crystal & case & functional & d(N–N) at the defect [angstrom] & total magnetic moment (spin contribution) [μ_B] \\
\hline
2H-aluminium nitride & scandium atom occupying an aluminum lattice site adjacent to the nitrogen self-interstitial, Cs geometry, charge q = +1 & r2SCAN & 1.258 & 2 \\